{"formula": "Nb₂V₂B₃", "sg": "C2/m", "xc": "optB88-vdW", "volume per atom [A^3/atom]": 12}
{"formula": "Sc₂CuSe", "sg": "Cmcm", "xc": "PET-OMAD-S (machine-learned potential)", "volume per atom [A^3/atom]": 19}
{"formula": "Mn2IrRh2PtAl2", "sg": "P-4m2", "xc": "DFT (PBEsol)", "volume per atom [A^3/atom]": 14}
{"formula": "Ti₂TaMoAl₈", "sg": "Pm", "xc": "EAM (force field)", "remark": "doubtful: it relaxed to a cell whose proportions differ from the given one's by over 8%", "volume per atom [A^3/atom]": 17}
{"formula": "Pt9Ag5Au", "sg": "Cm", "xc": "EAM (force field)", "volume per atom [A^3/atom]": 15}
{"formula": "SrAgCuGe₂", "sg": "F222", "xc": "DFT (PBEsol)", "volume per atom [A^3/atom]": 19}
{"formula": "CoCu₅Al", "sg": "R3m", "xc": "MACE-MPA-0 (machine-learned potential)", "volume per atom [A^3/atom]": 12}
{"formula": "Ru₃B", "sg": "Cmcm", "xc": "r2SCAN meta-GGA", "volume per atom [A^3/atom]": 12}